Relaxed structures from a DFT study of these cases:
- a Ga dangling bond (backed by three N) with added NH2 near the interface of Al2O3 on Al0.25Ga0.75N(0001)
- a Ga dangling bond (backed by three N) near the interface of Al2O3 on Al0.25Ga0.75N(0001)

They can include metastable forms and reference structures, such as a clean host or a free molecule. Learned potentials proposed many of the starting structures, and made any amorphous part.

A periodic cell (Al71Ga56H5N76O79, charge +1, net moment 1 μB), relaxed in r2SCAN:
287
Lattice="11.4785 0 0 -0.4415 11.47 0 -0.3357 -0.4538 23.5157" pbc="T T T"
N 3.507 0.895 0.028
N 2.539 4.002 0.126
N 10.942 4.789 0.103
N 7.841 5.492 0.074
N 0.799 10.094 0.059
N 0.368 1.682 0.199
N 8.728 2.393 0.172
N 4.707 6.29 0.215
N 6.921 8.581 0.189
N 6.539 0.146 0.336
N 1.732 7.081 0.273
N 10.037 7.845 0.318
N 3.948 9.328 0.254
N 9.115 10.921 0.336
N 5.612 3.164 0.465
Ga 2.186 2.179 0.74
Al 5.163 1.362 0.824
Ga 10.49 3.001 0.756
Ga 7.446 3.743 0.773
Ga 4.271 4.519 0.836
Ga 1.206 5.258 0.801
Ga 9.577 6.009 0.809
Ga 6.541 6.761 0.798
Ga 0.349 8.354 0.849
Ga 2.558 10.618 0.759
Ga 10.957 11.339 0.812
Al 8.286 0.71 0.901
Al 3.477 7.582 0.851
Ga 8.667 9.09 0.905
Al 5.668 9.816 0.871
N 5.165 1.371 2.731
N 2.153 2.172 2.708
N 10.515 2.971 2.707
N 7.412 3.732 2.742
N 6.517 6.797 2.746
N 3.391 7.562 2.735
N 2.546 10.671 2.719
N 8.236 0.682 2.775
N 4.304 4.499 2.771
N 1.233 5.305 2.753
N 9.609 6.018 2.761
N 0.389 8.308 2.788
N 8.721 9.091 2.819
N 5.657 9.889 2.755
N 10.946 11.374 2.752
Ga 5.636 3.193 3.345
Al 6.509 0.169 3.374
Al 3.425 0.925 3.365
Ga 0.362 1.698 3.361
Ga 8.747 2.466 3.382
Ga 2.527 3.977 3.367
Ga 10.944 4.751 3.385
Ga 7.836 5.521 3.385
Ga 4.748 6.301 3.378
Al 1.675 7.048 3.378
Ga 10.067 7.81 3.388
Ga 6.95 8.58 3.415
Ga 3.861 9.367 3.355
Ga 0.803 10.114 3.4
Ga 9.164 10.889 3.402
N 6.519 0.181 5.263
N 3.393 0.9 5.268
N 0.308 1.728 5.313
N 8.782 2.48 5.33
N 5.637 3.221 5.29
N 2.534 3.983 5.309
N 10.922 4.714 5.34
N 7.807 5.558 5.325
N 4.789 6.325 5.324
N 1.658 7.041 5.273
N 10.03 7.845 5.335
N 3.831 9.393 5.302
N 0.821 10.131 5.342
N 6.985 8.568 5.36
N 9.168 10.844 5.351
Ga 8.284 0.684 5.94
Ga 5.167 1.435 5.909
Ga 7.409 3.744 5.92
Ga 4.311 4.515 5.901
Ga 9.604 6.034 5.931
Al 6.524 6.817 5.923
Ga 3.418 7.589 5.925
Ga 0.342 8.332 5.941
Al 8.73 9.09 5.935
Ga 5.625 9.867 5.922
Al 2.543 10.635 5.935
Ga 11.388 -0.076 5.962
Ga 2.09 2.198 5.958
Al 10.506 2.967 5.952
Ga 1.214 5.265 5.96
N 4.262 4.509 7.837
N 6.525 6.825 7.804
N 8.745 9.107 7.828
N 2.56 10.616 7.831
N -0.059 -0.04 7.917
N 8.281 0.721 7.9
N 5.148 1.461 7.853
N 2.051 2.239 7.927
N 10.501 2.92 7.854
N 7.428 3.72 7.864
N 1.246 5.238 7.93
N 9.613 6.024 7.87
N 3.422 7.635 7.872
N 0.342 8.327 7.887
N 5.574 9.881 7.863
Al 8.747 2.485 8.442
Ga 5.623 3.251 8.44
Ga 4.751 6.314 8.419
Ga 6.955 8.632 8.45
Ga 6.48 0.199 8.48
Ga 3.385 0.932 8.514
Al 0.325 1.701 8.544
Al 2.566 3.981 8.483
Ga 10.904 4.733 8.512
Ga 7.831 5.541 8.471
Ga 1.671 7.064 8.514
Ga 10.053 7.807 8.509
Al 3.847 9.387 8.477
Ga 0.802 10.104 8.541
Ga 9.2 10.888 8.488
N 8.776 2.523 10.319
N 4.758 6.3 10.335
N 6.443 0.221 10.443
N 5.596 3.29 10.373
N 2.644 3.99 10.39
N 7.8 5.564 10.412
N 6.927 8.723 10.382
N 3.847 9.429 10.371
N 9.213 10.901 10.443
N 3.358 0.901 10.482
N 0.296 1.694 10.488
N 10.871 4.715 10.481
N 1.683 7.042 10.487
N 10.053 7.787 10.453
N 0.839 10.059 10.505
Ga 8.274 0.731 10.875
Ga 7.394 3.751 10.938
Ga 1.23 5.211 10.896
Ga 5.109 1.536 11.014
Al 4.372 4.582 10.978
Ga 6.491 6.886 10.966
Ga 3.484 7.614 10.977
Ga 8.736 9.123 11.004
Al 5.579 9.927 10.998
Ga 2.074 2.24 11.067
Al 10.458 2.948 11.054
Ga 0.331 8.272 11.149
Al 2.543 10.609 11.113
Ga -0.059 -0.165 11.19
Ga 9.533 6.032 11.154
O 4.723 4.783 12.733
O 1.17 4.986 12.724
O 6.575 7.38 12.73
O 5.317 9.964 12.744
N 8.284 0.887 12.756
O 7.313 3.441 12.762
O 3.858 7.506 12.782
O 9.035 9.009 12.837
O 4.754 2.004 12.854
O 10.43 2.939 12.87
O 2.559 10.781 12.902
H 7.341 0.628 13.045
O 1.867 2.408 12.996
O 9.008 6.168 12.969
O 0.222 7.885 13.045
O -0.276 10.743 13.005
H 8.848 0.125 13.128
Al 5.691 3.41 13.608
Al 8.135 7.672 13.561
Al 8.736 2.666 13.715
Al 0.503 3.555 13.671
Al 5.296 8.328 13.702
Al 3.977 6.048 13.791
Al 0.832 6.379 13.771
Al 4.128 10.79 13.863
Al 3.327 2.165 13.97
Al 10.551 9.184 13.969
Al 1.12 11.149 14.179
O -0.362 5.351 14.589
Al 9.332 5.686 14.708
O 2.394 6.191 14.654
O 4.12 3.569 14.796
O 6.948 8.581 14.769
O 5.607 0.39 14.861
O 9.004 3.944 14.936
O 5.083 6.787 14.919
O 4.213 9.332 14.87
O 3.157 0.648 14.956
O 9.625 7.613 14.974
O 0.453 0.787 15.136
O 8.77 1.392 15.08
O 6.649 2.894 15.086
O 0.731 9.65 15.131
O 9.437 10.199 15.154
O 0.849 3.345 15.414
O 7.543 5.873 15.442
Al 10.203 0.41 15.48
Al 7.055 1.123 15.569
Al 7.967 9.537 15.895
Al 6.504 7.219 15.993
Al 7.547 4.143 16.083
Al -0.13 4.74 16.322
Al 4.538 0.741 16.355
Al 2.34 6.36 16.42
Al 4.35 3.886 16.523
O 7.224 10.968 16.522
Al 0.584 1.931 16.595
Al 4.024 9.037 16.558
O 9.737 5.676 16.808
O 2.504 8.109 16.758
Al 0.985 9.13 16.785
O 0.729 6.132 16.893
Al 9.659 7.465 16.881
O 10.456 1.131 17.039
O 3.791 2.276 17.033
O 7.986 8.126 16.982
O 6.126 1.352 17.128
O 5.942 4.499 17.102
O 5.311 7.961 17.217
O 3.264 5.114 17.276
O 10.802 8.789 17.314
O 3.946 10.666 17.321
O -0.212 3.401 17.558
O 8.488 3.69 17.623
Al 7.148 0.296 18.011
O 1.564 1.325 18.034
Al 9.614 2.379 17.976
O 1.571 9.827 18.384
Al 9.077 5.245 18.532
O 8.456 1.153 18.718
Al 3.152 2.194 18.663
Al 5.909 4.628 18.878
O 9.726 7.109 18.863
Al 5.068 7.604 18.935
Al 10.265 9.201 18.992
Al 1.517 -0.092 19.159
O 2.109 3.586 19.2
Al 2.932 5.224 19.212
O 8.671 10.036 19.192
Al 4.078 10.577 19.232
O 5.889 10.714 19.157
O 4.814 3.241 19.327
O 4.663 5.931 19.267
O 3.741 8.736 19.282
O -0.627 10.91 19.275
Al 0.272 3.375 19.354
O 1.689 6.556 19.358
O 3.436 0.58 19.506
O 10.557 2.081 19.534
O 10.626 4.833 19.509
O 7.505 5.112 19.547
Al 1.944 8.361 19.527
Al 9.846 0.406 19.574
Al -0.184 6.57 19.691
Al 7.11 9.597 19.734
O 6.496 8.005 19.809
O 0.121 8.421 19.956
Al 5.203 2.895 21.022
O 1.623 -0.319 21.05
O 3.06 5.037 21.145
O 0.57 3.542 21.228
O 3.992 10.528 21.207
O 9.245 0.527 21.3
O 2.045 8.59 21.348
O 6.612 1.987 21.363
O 3.541 2.267 21.488
O 8.897 3.745 21.467
O 5.757 4.613 21.456
Al 7.563 5.025 21.509
O 10.809 6.279 21.457
O 7.237 9.656 21.505
Al 3.238 0.4 21.565
O 8.003 6.814 21.602
O 4.82 7.537 21.603
O 10.011 9.192 21.613
Al 0.474 9.526 21.627
Al 10.577 4.454 21.697
Al 8.293 2.027 21.796
Al 2.265 3.572 21.763
Al 6.619 7.978 21.758
Al 4.463 5.798 21.867
Al 3.669 8.914 21.902
Al 9.617 7.45 22.006
Al 8.74 10.39 22.034
H 0.03 1.207 22.692
H 6.21 -0.31 22.825
H 1.358 6.653 22.768

A periodic cell (Al71Ga56H5N76O79, charge +2), relaxed in HSE06:
287
Lattice="11.4785 0 0 -0.4415 11.47 0 -0.3357 -0.4538 23.5157" pbc="T T T"
N 3.484 0.892 0.013
N 5.574 3.18 0.043
N 2.529 3.993 0.114
N 10.952 4.789 0.138
N 7.845 5.493 0.085
N 0.792 10.094 0.07
N 0.35 1.681 0.217
N 8.723 2.398 0.176
N 4.705 6.29 0.22
N 6.912 8.591 0.199
N 6.53 0.164 0.331
N 1.731 7.081 0.29
N 10.038 7.844 0.336
N 3.939 9.332 0.258
N 9.107 10.922 0.338
Al 5.168 1.456 0.735
Ga 2.174 2.179 0.733
Ga 7.35 3.72 0.707
Ga 10.475 3.002 0.776
Ga 4.313 4.465 0.776
Ga 1.225 5.254 0.814
Ga 9.572 6.001 0.825
Ga 6.536 6.762 0.793
Ga 2.558 10.626 0.764
Ga 10.948 11.339 0.821
Al 8.277 0.716 0.899
Al 3.481 7.576 0.858
Ga 0.352 8.354 0.861
Ga 8.661 9.092 0.909
Al 5.657 9.836 0.871
N 5.164 1.395 2.681
N 2.147 2.169 2.709
N 10.508 2.968 2.727
N 7.391 3.724 2.704
N 4.31 4.487 2.735
N 6.517 6.797 2.749
N 3.393 7.561 2.744
N 2.545 10.67 2.727
N 8.235 0.682 2.778
N 1.237 5.3 2.767
N 9.607 6.012 2.779
N 0.387 8.307 2.803
N 8.717 9.09 2.827
N 5.653 9.891 2.76
N 10.94 11.37 2.765
Al 6.495 0.182 3.346
Al 3.436 0.931 3.34
Ga 5.632 3.192 3.329
Ga 2.544 3.974 3.35
Ga 0.359 1.696 3.362
Ga 8.728 2.474 3.366
Ga 10.946 4.746 3.388
Ga 7.825 5.502 3.365
Ga 4.746 6.283 3.355
Al 1.677 7.044 3.379
Ga 10.063 7.807 3.386
Ga 6.946 8.578 3.411
Ga 3.86 9.367 3.351
Ga 0.803 10.115 3.4
Ga 9.156 10.888 3.402
N 6.518 0.179 5.257
N 3.402 0.896 5.264
N 0.309 1.72 5.327
N 8.778 2.474 5.335
N 5.642 3.212 5.295
N 2.541 3.974 5.306
N 7.806 5.54 5.326
N 4.79 6.313 5.317
N 1.662 7.035 5.282
N 10.031 7.838 5.343
N 3.836 9.386 5.308
N 10.924 4.704 5.353
N 6.983 8.561 5.369
N 0.822 10.126 5.351
N 9.167 10.839 5.364
Ga 8.282 0.68 5.929
Ga 5.17 1.428 5.901
Ga 2.095 2.191 5.941
Ga 7.411 3.733 5.923
Ga 4.316 4.507 5.888
Ga 1.222 5.253 5.945
Ga 9.601 6.025 5.916
Al 6.524 6.803 5.91
Ga 3.427 7.58 5.912
Ga 0.345 8.326 5.931
Al 8.73 9.082 5.931
Ga 5.626 9.866 5.91
Al 2.548 10.63 5.923
Ga 11.388 -0.083 5.958
Al 10.502 2.957 5.95
N 4.269 4.495 7.836
N 6.529 6.806 7.806
N 8.75 9.095 7.84
N 2.564 10.605 7.832
N -0.058 -0.053 7.929
N 8.285 0.705 7.919
N 5.159 1.442 7.867
N 2.059 2.226 7.928
N 10.496 2.905 7.878
N 7.437 3.699 7.896
N 1.253 5.226 7.93
N 9.616 6.011 7.865
N 3.436 7.621 7.875
N 0.347 8.315 7.889
N 5.583 9.878 7.872
Ga 5.617 3.237 8.432
Ga 4.755 6.294 8.415
Ga 6.953 8.614 8.429
Ga 6.491 0.187 8.488
Ga 3.39 0.919 8.502
Al 0.336 1.688 8.534
Al 8.751 2.456 8.456
Al 2.573 3.969 8.471
Ga 10.912 4.727 8.489
Ga 7.841 5.531 8.459
Ga 1.682 7.053 8.493
Ga 10.062 7.787 8.49
Al 3.853 9.376 8.463
Ga 0.809 10.091 8.525
Ga 9.204 10.875 8.478
N 4.767 6.273 10.346
N 8.777 2.463 10.395
N 5.592 3.269 10.38
N 2.652 3.979 10.388
N 7.811 5.542 10.421
N 6.931 8.701 10.374
N 3.855 9.417 10.371
N 6.476 0.209 10.502
N 3.368 0.885 10.483
N 0.309 1.678 10.497
N 10.877 4.709 10.467
N 1.696 7.034 10.474
N 10.063 7.755 10.451
N 0.844 10.042 10.506
N 9.216 10.879 10.466
Ga 8.294 0.68 10.901
Ga 7.377 3.737 10.89
Ga 1.24 5.208 10.87
Ga 5.109 1.518 11.018
Al 10.491 2.951 11.017
Al 4.372 4.56 10.996
Ga 6.497 6.869 10.959
Ga 3.493 7.596 10.96
Ga 8.746 9.074 10.964
Al 5.58 9.897 10.988
Ga 2.093 2.233 11.056
Ga 0.343 8.25 11.129
Al 2.548 10.595 11.098
Ga -0.04 -0.182 11.174
Ga 9.541 6.009 11.167
O 7.315 3.351 12.732
O 1.18 5.01 12.703
O 6.597 7.372 12.724
O 10.426 3.02 12.844
O 4.719 4.735 12.783
O 3.889 7.507 12.766
O 9.031 9.002 12.819
O 5.35 9.969 12.75
O 4.757 1.98 12.854
O 2.556 10.76 12.903
N 8.32 0.248 13.017
O 1.9 2.436 12.985
O 8.995 6.114 13.013
O 0.226 7.872 13.038
O -0.306 10.746 13.013
H 8.428 10.842 13.102
H 7.357 -0.041 13.232
Al 5.683 3.347 13.641
Al 0.551 3.594 13.647
Al 8.15 7.653 13.559
Al 8.786 2.996 13.657
Al 5.322 8.312 13.701
Al 4.004 6.067 13.784
Al 0.852 6.378 13.777
Al 4.108 10.737 13.859
Al 3.334 2.124 13.984
Al 10.583 9.131 13.965
O 8.761 1.11 14.082
Al 1.142 11.102 14.173
O -0.359 5.359 14.575
O 2.426 6.163 14.64
O 5.502 0.394 14.842
Al 9.349 5.727 14.811
O 6.963 8.597 14.756
O 4.232 3.417 14.892
O 5.115 6.796 14.903
O 4.235 9.304 14.869
O 3.105 0.635 14.986
O 0.506 0.79 15.048
O 9.039 3.949 15.044
O 9.599 7.628 14.97
Al 10.289 0.407 15.14
O 6.822 2.818 15.083
O 0.701 9.614 15.116
O 9.437 10.206 15.079
O 0.871 3.368 15.37
O 7.518 5.851 15.523
Al 6.871 1.1 15.582
Al 7.985 9.574 15.864
Al 6.506 7.247 16.007
Al 7.517 4.149 16.2
Al -0.107 4.75 16.314
Al 4.382 0.733 16.429
Al 2.356 6.347 16.413
O 7.28 11.12 16.35
O 10.134 1.478 16.471
Al 0.532 1.955 16.503
Al 4.319 3.828 16.632
Al 4.014 9.007 16.561
O 2.499 8.096 16.707
O 9.743 5.7 16.777
O 0.732 6.164 16.839
Al 0.966 9.089 16.784
Al 9.635 7.478 16.928
O 7.975 8.192 16.967
O 6.041 1.3 17.137
O 3.742 2.259 17.217
O 5.929 4.37 17.218
O 5.305 7.939 17.223
O 3.253 5.106 17.282
O 10.769 8.8 17.301
O 3.912 10.626 17.306
O -0.197 3.404 17.519
O 8.495 3.72 17.664
O 1.353 1.2 17.872
Al 9.617 2.393 17.895
Al 7.146 0.281 17.976
O 1.539 9.776 18.366
O 8.517 1.093 18.584
Al 9.086 5.248 18.567
O 9.708 7.097 18.84
Al 3.409 2.274 18.977
Al 5.052 7.573 18.954
Al 10.254 9.206 18.997
Al 1.486 -0.09 19.062
Al 5.915 4.558 19.057
O 5.88 10.677 19.084
O 2.127 3.555 19.219
O 8.643 10.015 19.182
Al 4.047 10.545 19.226
O -0.666 10.903 19.217
Al 0.281 3.354 19.32
Al 2.912 5.221 19.252
O 4.647 5.899 19.279
O 3.718 8.709 19.257
O 3.361 0.519 19.431
O 10.555 2.05 19.417
O 10.659 4.839 19.449
O 1.669 6.549 19.351
Al 1.918 8.354 19.538
Al 9.833 0.397 19.576
O 4.872 3.189 19.564
O 7.54 5.123 19.579
Al -0.198 6.559 19.697
Al 7.091 9.585 19.742
O 6.478 7.998 19.816
O 0.092 8.401 19.953
O 1.567 -0.347 21.01
O 6.722 1.986 21.241
O 0.533 3.522 21.204
O 3.047 5.029 21.167
O 3.95 10.522 21.173
O 9.274 0.528 21.289
O 2.024 8.583 21.349
O 3.403 2.197 21.366
O 5.796 4.689 21.444
O 10.781 6.262 21.45
Al 5.258 2.861 21.483
O 8.935 3.762 21.484
Al 7.592 5.048 21.539
O 7.222 9.668 21.504
Al 3.154 0.364 21.558
O 8.005 6.843 21.616
O 4.802 7.552 21.6
O 10.003 9.193 21.616
Al 0.457 9.526 21.637
Al 2.229 3.55 21.747
Al 10.588 4.45 21.75
Al 8.331 2.038 21.804
Al 6.608 7.984 21.775
Al 4.459 5.808 21.873
Al 3.647 8.915 21.909
Al 9.616 7.453 22.027
Al 8.732 10.393 22.037
H 0.005 1.206 22.713
H 6.231 -0.309 22.823
H 1.366 6.654 22.787

A periodic cell (Al71Ga56H5N76O79, charge +2), relaxed in HSE06:
287
Lattice="11.4785 0 0 -0.4415 11.47 0 -0.3357 -0.4538 23.5157" pbc="T T T"
N 3.484 0.884 0.027
N 5.569 3.175 0.061
N 2.523 3.996 0.127
N 10.943 4.792 0.124
N 7.833 5.492 0.081
N 0.795 10.09 0.073
N 0.35 1.68 0.213
N 8.715 2.396 0.173
N 4.704 6.287 0.211
N 6.911 8.592 0.203
N 6.528 0.162 0.341
N 1.728 7.079 0.287
N 10.033 7.842 0.337
N 3.94 9.329 0.264
N 9.107 10.921 0.345
Al 5.166 1.455 0.736
Ga 2.176 2.178 0.725
Ga 7.34 3.716 0.692
Ga 10.47 3.005 0.753
Ga 4.312 4.463 0.768
Ga 1.215 5.253 0.803
Ga 9.564 5.997 0.808
Ga 6.529 6.76 0.782
Al 3.479 7.571 0.848
Ga 2.558 10.622 0.76
Ga 10.951 11.337 0.81
Al 8.275 0.717 0.895
Ga 0.349 8.349 0.852
Ga 8.659 9.09 0.902
Al 5.656 9.835 0.871
N 5.165 1.389 2.696
N 2.147 2.167 2.708
N 10.509 2.968 2.715
N 7.39 3.724 2.703
N 4.307 4.489 2.736
N 6.514 6.794 2.744
N 3.392 7.557 2.741
N 2.545 10.665 2.729
N 8.235 0.68 2.786
N 1.233 5.299 2.762
N 9.604 6.009 2.769
N 0.387 8.303 2.798
N 8.718 9.085 2.827
N 5.653 9.89 2.769
N 10.944 11.368 2.76
Al 6.495 0.181 3.345
Al 3.431 0.928 3.331
Ga 0.36 1.696 3.345
Ga 8.732 2.481 3.345
Ga 5.629 3.196 3.313
Ga 2.541 3.974 3.339
Ga 4.744 6.28 3.348
Ga 3.856 9.36 3.338
Ga 10.945 4.747 3.372
Ga 7.825 5.502 3.352
Al 1.675 7.04 3.369
Ga 10.065 7.799 3.374
Ga 6.948 8.569 3.395
Ga 0.804 10.108 3.389
Ga 9.164 10.881 3.382
N 6.523 0.175 5.287
N 3.397 0.893 5.263
N 0.311 1.719 5.314
N 8.784 2.481 5.327
N 5.638 3.215 5.289
N 2.54 3.974 5.301
N 10.926 4.707 5.341
N 7.807 5.541 5.317
N 4.79 6.311 5.316
N 1.662 7.031 5.276
N 10.033 7.83 5.334
N 3.834 9.379 5.304
N 0.827 10.119 5.343
N 6.985 8.552 5.361
N 9.178 10.829 5.357
Ga -0.073 -0.084 5.94
Ga 8.319 0.686 5.873
Ga 5.151 1.445 5.868
Ga 2.09 2.196 5.935
Al 10.515 2.963 5.932
Ga 7.407 3.739 5.905
Ga 4.309 4.51 5.884
Ga 1.22 5.252 5.94
Ga 9.603 6.02 5.911
Al 6.525 6.795 5.906
Ga 3.421 7.571 5.907
Ga 0.344 8.319 5.925
Al 8.734 9.068 5.914
Ga 5.623 9.832 5.873
Al 2.547 10.624 5.916
N 4.267 4.49 7.835
N 6.528 6.804 7.804
N 8.748 9.077 7.824
N 2.57 10.602 7.825
N -0.04 -0.054 7.91
N 8.319 0.707 7.923
N 5.158 1.442 7.88
N 2.06 2.225 7.924
N 10.51 2.91 7.854
N 7.43 3.703 7.873
N 1.253 5.224 7.926
N 9.614 6.003 7.863
N 3.433 7.619 7.868
N 0.345 8.309 7.882
N 5.585 9.863 7.877
Ga 6.521 0.182 8.186
Al 8.766 2.498 8.414
Ga 5.623 3.25 8.439
Ga 4.751 6.295 8.414
Ga 6.967 8.596 8.445
Ga 9.248 10.831 8.439
Ga 3.369 0.91 8.506
Al 0.334 1.689 8.533
Al 2.568 3.969 8.477
Ga 10.917 4.728 8.497
Ga 7.84 5.529 8.467
Ga 1.678 7.048 8.499
Ga 10.065 7.773 8.5
Al 3.839 9.365 8.466
Ga 0.815 10.079 8.525
N 8.792 2.51 10.331
N 4.76 6.278 10.338
N 5.587 3.27 10.378
N 2.645 3.975 10.395
N 7.805 5.532 10.424
N 6.922 8.702 10.383
N 3.831 9.401 10.364
N 9.26 10.832 10.423
N 3.322 0.882 10.477
N 0.282 1.675 10.496
N 10.875 4.71 10.473
N 1.683 7.028 10.474
N 10.053 7.749 10.452
N 0.848 10.027 10.493
Ga 8.476 0.716 10.726
N 6.425 0.223 10.919
Ga 7.375 3.733 10.927
Ga 1.234 5.207 10.895
Al 4.366 4.571 10.997
Ga 6.489 6.849 10.98
Ga 3.471 7.572 10.987
Ga 8.738 9.063 11.011
Al 5.524 9.802 11.036
Ga 4.993 1.58 11.059
Ga 2.052 2.242 11.082
Al 10.487 2.968 11.053
Al 2.534 10.584 11.118
Ga -0.015 -0.195 11.192
Ga 9.534 6.007 11.192
Ga 0.331 8.243 11.153
N 7.259 0.421 12.158
H 6.958 1.248 12.661
O 7.319 3.297 12.741
O 1.162 5.001 12.72
O 6.581 7.345 12.735
O 4.739 4.76 12.759
O 3.855 7.457 12.786
O 9.033 8.951 12.827
O 5.278 9.85 12.777
H 6.719 11.078 12.771
O 4.712 2.042 12.875
O 10.39 2.992 12.866
O 2.556 10.752 12.904
O 1.862 2.435 12.996
O 8.985 6.092 13.019
O 0.216 7.86 13.044
O -0.27 10.713 12.986
Al 8.137 7.628 13.582
Al 5.664 3.401 13.671
Al 0.497 3.596 13.688
Al 5.291 8.26 13.748
Al 8.758 2.888 13.775
Al 3.975 6.021 13.82
Al 0.833 6.372 13.803
Al 4.086 10.719 13.903
Al 3.293 2.166 14.019
Al 10.556 9.157 13.971
Al 1.112 11.118 14.191
O 8.662 1.219 14.437
O -0.369 5.322 14.584
O 2.4 6.158 14.667
O 5.574 0.379 14.8
Al 9.332 5.706 14.828
O 6.953 8.558 14.769
O 4.15 3.531 14.866
O 5.098 6.761 14.925
O 4.211 9.284 14.91
O 3.139 0.634 14.967
O 9.596 7.602 14.984
O 0.441 0.78 15.06
O 6.719 2.905 15.083
O 9.029 3.949 15.084
O 0.72 9.616 15.118
O 9.463 10.191 15.099
Al 10.154 0.445 15.203
Al 7.061 1.075 15.443
O 0.857 3.342 15.404
O 7.514 5.848 15.524
Al 8.011 9.534 15.856
Al 6.507 7.231 16.034
Al 7.494 4.145 16.213
Al -0.122 4.735 16.34
Al 4.536 0.744 16.375
Al 2.344 6.346 16.441
O 7.304 11.032 16.396
Al 0.526 1.925 16.553
Al 4.34 3.859 16.62
Al 4.013 9.018 16.608
O 10.241 1.354 16.683
O 2.497 8.093 16.748
O 9.738 5.686 16.803
O 0.716 6.157 16.848
Al 0.969 9.096 16.782
Al 9.643 7.463 16.941
O 6.167 1.329 17.029
O 7.981 8.16 16.982
O 3.817 2.249 17.137
O 5.924 4.416 17.241
O 5.303 7.929 17.239
O 3.251 5.107 17.303
O 10.782 8.785 17.308
O 3.959 10.662 17.312
O -0.208 3.409 17.555
O 8.483 3.711 17.685
Al 7.173 0.28 17.938
O 1.484 1.308 17.971
Al 9.604 2.39 17.952
O 1.548 9.801 18.36
O 8.496 1.101 18.645
Al 9.074 5.243 18.581
Al 3.275 2.235 18.828
O 9.715 7.089 18.857
Al 5.057 7.579 18.969
Al 10.275 9.229 18.986
Al 1.513 -0.083 19.096
Al 5.881 4.547 19.076
O 5.9 10.708 19.091
O 2.101 3.578 19.221
O 8.673 10.018 19.226
Al 4.08 10.573 19.234
O -0.644 10.934 19.186
Al 0.273 3.358 19.343
Al 2.912 5.216 19.263
O 4.636 5.915 19.316
O 3.729 8.734 19.255
O 1.669 6.559 19.355
O 3.381 0.524 19.469
O 10.553 2.057 19.47
O 4.783 3.186 19.532
O 10.639 4.835 19.503
Al 1.929 8.365 19.528
Al 9.837 0.397 19.585
O 7.519 5.12 19.589
Al -0.195 6.569 19.704
Al 7.099 9.608 19.747
O 6.482 8.019 19.825
O 0.1 8.424 19.957
O 1.573 -0.349 21.022
O 6.7 1.993 21.239
O 0.534 3.52 21.225
O 3.029 5.034 21.182
O 3.969 10.527 21.193
O 9.278 0.528 21.305
O 2.035 8.585 21.347
O 3.399 2.197 21.435
Al 5.213 2.847 21.43
O 5.778 4.671 21.428
O 8.92 3.761 21.488
Al 7.576 5.041 21.525
O 10.796 6.282 21.463
O 7.222 9.675 21.516
Al 3.167 0.371 21.555
O 8.001 6.84 21.622
O 4.806 7.555 21.605
O 10.011 9.196 21.635
Al 0.463 9.518 21.635
Al 10.579 4.458 21.718
Al 8.315 2.036 21.789
Al 2.227 3.548 21.756
Al 6.61 7.99 21.769
Al 4.454 5.807 21.856
Al 3.655 8.919 21.91
Al 9.613 7.457 22.023
Al 8.736 10.394 22.039
H 0.008 1.205 22.709
H 6.226 -0.311 22.832
H 1.363 6.65 22.784
